Computed values

When CaGa2S4 (Cccm, No. 66) is calculated with G0W0 from r2SCAN, the theoretical G₀W₀ quasiparticle band gap is 4.37 eV. When CaGa2S4 (orthorhombic, Fddd) is measured, the band gap is 4.2 eV.
When S in an interstitial position (S_i) in NiIr2 (Immm, No. 71) is calculated with r2SCAN, the single-atom sulfur binding energy in the host is -3.32 eV, the ΔV_rel(S_i) is 15.4 Å3 and the S-induced change in net cell magnetic moment (one atom added) is 0.00 μB.
When the (150) YAlC surface (Cmcm, No. 63) is calculated with vdW-DF3-opt2, the workfunction is 3.65 eV.
We ran r2SCAN on Zn4TeSe3 (R3m, No. 160) and found that its crystal density is 5.38 g cm⁻³, its energy relative to the most stable decomposition products is 23 meV per atom and its cohesive energy per atom is 2.72 eV atom⁻¹.
We ran r2SCAN+rVV10 on the (100) surface of GdHCl2 (P21/m) and found that its ionization energy is 7.52 eV.
When ZnTi4N3 (P6_3/mmc, No. 194) is calculated with r2SCAN, the rigidity modulus is 126 GPa and the Young modulus is 312 GPa.
When Li5Pd3 (Cmmm, No. 65) is calculated with r2SCAN, the rigidity modulus is 22 GPa and the Young modulus is 59 GPa.
When Gd3Y5O12 (P1, No. 1) (U: 5, valence: 3) is calculated with r2SCAN+U, with Gd³⁺ and U = 5 eV, the uppermost filled 4f level position calculated with r2SCAN + Hubbard U is -4.4 eV and the position of the lowest unoccupied 4f level (r2SCAN+U) is 7.3 eV.
When CsKPb2Cl6 (Amm2) is calculated with HSE06, the theoretical band gap is 3.19 eV.
When SrPtGe2 (Immm, No. 71) is calculated with r2SCAN, the magnetic moment per atom is 0.00 Bohr magnetons per atom.
When HfTa2Te6 (C2/m, No. 12) is calculated with r2SCAN+rVV10, the rigidity modulus is 21 GPa and the Young modulus is 52 GPa.
We ran r2SCAN+rVV10 on La5Te5S2 (C2/m, No. 12) and found that its formation energy from the elements is -2.04 eV atom⁻¹.
We ran r2SCAN on the (110) SrCaAl4O8 surface (Imm2, No. 44) and found that its γ_surf is 1.84 J/m².
When W15RhC16 (Fmm2, No. 42) is calculated with r2SCAN, the crystal density is 15.24 g cm⁻³, the energy relative to the most stable decomposition products is 71 meV per atom, the cohesive energy per atom is 7.81 eV atom⁻¹ and the DOS(EF) is 0.16 per eV per atom.
We ran r2SCAN on a neutral O vacancy in SrY2O4 (Pnma) and found that its net moment change per monovacancy (ΔM_vac) is 0.00 μB.
When CaTiMo(AsO4)3 (R3c) is calculated with r2SCAN+U, the formation energy from the elements is -2.09 eV atom⁻¹.